DFT results

tetragonal PbTiO3 in P4mm / PBEsol+U / calculated maximum gap around the Fermi energy: 2.366 eV / calculated HOMO-LUMO energy gap ΔE_HL: 2.366 eV
Al₂NiY(100) surface in Cmmm, 8.3 Å film / MACE-MPA-0 (machine-learned potential) / surface energy: 1.35 J m-2
Cd₃MgS₂Te₂(010) surface in Cm, 4.3 Å film / HSE06 / average nearest-neighbor distance: 2.507 Å / slab thickness d between the centres of the outermost atoms: 3.472 Å / shortest interatomic contact: 2.364 Å
Ga2AlAsSe3 in Cm / PET-OMAD-S (machine-learned potential) / Hill-averaged shear modulus G_H: 23.95 GPa / Young's modulus (Voigt–Reuss–Hill average): 59.28 GPa / VRH Poisson's ratio: 0.237 / longitudinal wave speed c_L in a polycrystal: 3.841 km s⁻¹ / shear sound speed (polycrystalline): 2.254 km s⁻¹ / θ_D^el: 257.7 K
NiTa₈(110) surface in I4/mmm, 20.2 Å film / optPBE-vdW / DOS near E_F (about ±0.2 eV): 1.019 states/eV per atom
Ta8Nb2C5 in P-1 / r2SCAN / lattice parameter a: 3.116 Å / b: 7.320 Å / unit-cell parameter c: 9.615 Å
Y2Se2Te in Immm / r2SCAN / E_form: -2.04 eV/atom
SrAuP in P213, (110) surface, 9.3 Å film / PBEsol / E_vac − E_CBM: 2.11 eV